Computed values

1. HgPt2Te3 (P-3m1): r²SCAN+rVV10 modulus of elasticity in shear 24 GPa, Young's modulus 63 GPa
2. PdSnF6 (R-3): DFT (r2SCAN) heat of formation -2.23 eV/atom
3. CdSnAsP (I212121): Boltzmann equation in r²SCAN wave-like tunneling fraction of the lattice thermal conductivity at room temperature from the Boltzmann transport equation with r2SCAN 0.51 %, highest-to-lowest directional ratio of lattice thermal conductivity κ_l at room temperature obtained by solving the BTE with r2SCAN force constants 1.05, lattice contribution to the thermal conductivity along the least conducting axis at room temperature, calculated by solving the BTE with the r²SCAN functional 11.09 W/m-K, r2SCAN Boltzmann-equation mean phonon linewidth relative to frequency at room temperature 1.05 %, average lattice thermal conductivity at room temperature (r2SCAN) 11.3 W/m-K
4. SrThN2 (R-3m): Meep, on r²SCAN with the gap of HSE06 wire-grid polarizer extinction ratio at 193 nm 37.4 dB, pass-axis transmittance of the wire grid at 193 nm 25 %
5. Ti3GeO8 (Immm): r²SCAN+rVV10 magnetic moment 0.00 Bohr magnetons per atom
6. Rb2Zn3O4 (C2/c): DFT (r2SCAN) optical dielectric constant 3.60, lowest optical phonon frequency at Γ 63 cm^-1, highest zone-centre phonon wavenumber with the longitudinal-optical (LO) correction 615 cm^-1, lowest IR-active phonon frequency 71 cm^-1, Δn(0) 0.23
7. antifluorite K2O: DFT (r2SCAN) r2SCAN Boltzmann-transport lattice thermal conductivity κ_l along the best-conducting direction at room temperature 3.88 W/m-K
8. Sc2PtGe (Amm2): DFT (r2SCAN) magnetic moment 0.00 Bohr magnetons per atom
9. Li4F3 (R-3m): r²SCAN+rVV10 bulk modulus 53 GPa
10. Sc2AsTe (P63/mmc): DFT (r2SCAN) magnetic moment 0.00 Bohr magnetons per atom
11. Zr3PbO (Cmcm): DFT (r2SCAN) V/N 18.7 A^3/atom
12. BaInGeF (P4/nmm): hybrid DFT (HSE06) calculated bandgap 0.00 eV